Within DFT (r2SCAN), HfWTi2Si4 (Pmm2) (at 12 GPa) is found to have an average DOS within approximately ±0.2 eV of the Fermi level of 0.389 states/eV per atom. Within optB88-vdW, Hf4Se2TeS5 (Cm) (remark: doubtful) is found to have a hole effective mass (harmonic mean over directions) of 0.309 mₑ. Within DFT-PBEsol, CaYPd4Si2P2 (P4mm) (+2% uniaxial strain along [110]) is found to have an average DOS within approximately ±0.2 eV of the Fermi level of 0.410 states/eV per atom, a strain energy of 1.824 meV/atom and a uniaxial stress (+ tensile, − compressive) of 1.856 GPa. Within r2SCAN+D3(BJ), PtNb2S6 (C2/m) (at 3 GPa) is found to have a longest Pt–neighbour distance in the first coordination sphere of 2.325 Å and a volumetric change of -5.744 %. WMo6 (C2/m) (+1.6% biaxial strain in the (001) plane) was studied in DFT (r2SCAN), where its longest W–neighbour distance in the first coordination sphere equals 2.773 Å and its strain component in the direction normal to (001) equals -1.475 %. MnFe2Pt2Pd5 (P4mm) was studied in PET-OMat-S (machine-learned potential), where its softest optical mode frequency at q = 0 (negative if unstable) equals 42.50 cm⁻¹. YCdAsO (P4/nmm) was studied in DFT (LDA), where its electron effective mass equals 0.13 mₑ. C6H28N6S6Pb2 (P-1) was studied in MACE-MPA-0 (machine-learned potential), where its bulk modulus equals 12 GPa. Within PET-OMat-S (machine-learned potential), LuBiC3N6 (R3) (+2% biaxial strain in the (0001) plane, other dimensions held) is found to have a strain energy of 4.408 meV/atom and a mean in-plane stress (negative in compression) of 2.096 GPa. Nb2V3Fe (R-3m) (+0.8% biaxial strain in the (0001) plane) was studied in DFT (LDA), where its calculated band gap equals 0.00 eV. Sc2MnCuSi4 (Amm2) was studied in OFR2, where its average DOS within approximately ±0.2 eV of the Fermi level equals 0.484 states/eV per atom. ScCoBC (Pmc21) was studied in MACE-MPA-0 (machine-learned potential), where its Voigt–Reuss–Hill shear modulus equals 86.97 GPa, its modulus of elasticity (Hill average) equals 220.1 GPa, its energy relative to the ordered Pmm2 structure equals -61.83 meV/atom, its Voigt-Reuss-Hill Poisson ratio ν_VRH equals 0.265, its polycrystalline longitudinal sound velocity equals 7.511 km/s and its S-wave velocity of the polycrystalline material equals 4.247 km/s.